First-principles data

[AMSET, without screening, in r²SCAN with spin-orbit coupling] Cu2MgSnTe4 (space group I-42m), temperature: 600, carriers: electrons, doping: 19: n-type Seebeck coefficient S (10¹⁹ cm⁻³, 600 K, AMSET) = -251 uV/K
[AMSET without the carriers' screening of phonons (r²SCAN's bands fitted to HSE06's, with spin-orbit coupling)] Cu₂ZnSiTe₂S₂ (space group C2, no. 5): n-type Seebeck coefficient S (10¹⁹ cm⁻³, 600 K, AMSET) = -253 uV/K, intrinsic electron–polar-phonon scattering rate at 600 K = 41.1 per ps
[AMSET without the carriers' screening of phonons (r²SCAN's bands fitted to HSE06's, with spin-orbit coupling)] AgGaTeSe (space group Cc, no. 9): n-type Seebeck coefficient S (10¹⁹ cm⁻³, 600 K, AMSET) = -138 uV/K, intrinsic electron–polar-phonon scattering rate at 600 K = 39.7 per ps, Fröhlich scattering fraction for electrons in the impurity-free crystal at 600 K = 93 %
[AMSET without the carriers' screening of phonons (r²SCAN's bands fitted to HSE06's, with spin-orbit coupling)] CuIn₅Se₄S₄ (space group C2, no. 5), temperature: 600, bands: hse06, carriers: electrons, doping: 19: n-type Seebeck coefficient S (10¹⁹ cm⁻³, 600 K, AMSET) = -185 uV/K, AMSET power factor at 600 K and optimal electron doping = 4.2 μW/(cm K²), peak n-type thermoelectric power factor S²σ at 600 K along the most favorable axis, from AMSET = 4.4 μW/(cm K²), thermoelectric power factor (PF) anisotropy ratio, best/worst axis, with electron doping optimised for the best axis (AMSET, T = 600 K) = 1.1, ZT at optimal n-type doping (T = 600 K, assumed κ_L) = 0.21